Computed values

Within r²SCAN, MgCu2Al5 (Immm) is found to have a permittivity at 633 nm (ε1) of -24 and a permittivity at 633 nm (ε2) of 35. tetragonal Pd6AuZn2 (P42/mnm, no. 136) was studied in r²SCAN, where its permittivity at 633 nm (ε1) equals -8.0 and its permittivity at 633 nm (ε2) equals 19. Within r²SCAN, rhombohedral CaPdPt2 (R-3m, no. 166) is found to have a permittivity at 633 nm (ε1) of -10 and a permittivity at 633 nm (ε2) of 23. orthorhombic CaYPtSi3 (Imm2, no. 44) was studied in r²SCAN, where its permittivity at 633 nm (ε1) equals 0.87 and its permittivity at 633 nm (ε2) equals 15.